Simulation summary

A (001)-oriented slab of Co2Pt (around 11 angstroms thick, outermost cobalt swapped out for iron) was studied in r²SCAN (remark: doubtful), where its DOS spin polarization near EF equals -67.87 %. TiRh4Zn2Ge (space group P4/mmm) was studied in rev-vdW-DF2, where its mean density of states in a window of roughly ±0.4 eV centred on EF equals 0.346 states/eV per atom. Within r²SCAN, HfTi3Pt6 (space group Amm2) is found to have an enthalpy of formation of -1.04 eV/atom. Within GAM, an aluminum atom occupying a tin lattice site (Al_Sn) in SnWO5 (space group C2) (1/4 substitution) (remark: doubtful: it includes the strain energy of another functional's geometry) is found to have a substitution energy E_sub of -0.27 eV. Within HSE, the (110) surface of Ru2PtGa3 (space group P4/mmm) (8.6 Å film) is found to have a calculated Eg of 0.00 eV. Within HSE, ordered W0.5Mo0.5C (space group Imm2) (remark: doubtful: it includes the strain energy of another functional's geometry) is found to have an enthalpy of formation of -0.20 eV/atom. NiZnAl4 (110) (space group I4_1/amd) (8.2 Å thick film) was studied in r²SCAN, where its electron work function equals 4.53 eV. Within r²SCAN, Sn substituting for Si in CrB-type YSi (space group Cmcm) (1 in 16) is found to have a mean density of states in a window of roughly ±0.4 eV centred on EF of 0.491 states/eV per atom.